At the r2SCAN level, PtCuAl$_6$ (space group P$\bar{6}$m2) shows a mean atomic volume of 15.5 Å^3/atom. At the PET-MAD-S 1.6 (machine-learned potential) level, Sr$_2$Pd$_4$As$_3$Sb (space group P$\bar{4}$m2) shows a lowest optical-branch frequency at the BZ center (negative for an imaginary mode) of 37.54 cm^-1. At the evGW0@r2SCAN level, NiTa$_2$Cl$_{12}$ (space group P$\bar{1}$) shows a calculated band-gap energy of 4.63 eV. At the r2SCAN level, TaNb$_2$W$_5$ (space group Fmmm) shows a density of states N(E) averaged over approximately E$_F$ ± 0.4 eV of 0.523 states/eV per atom.